Calculated properties

amorphous HfO2 with 6.7 OH per nm², Nb atom (bonded to 5 Cl, and to O of the surface) of intact adsorbed NbCl5, coverage 0.84 per nm² by PBEsol ΔSCF on r2SCAN+rVV10 geometries (remark: not checked against measurements; one small patch, and a learned potential made the glass; a bond of the surface opens; less sure, as electrons probably drifted into a level that the hole pulls down; less sure for a transition metal in a compound) -> shift in Nb 3d5/2 core ionisation energy relative to niobium attached to 5 Cl in NbCl5 gas -2.71 eV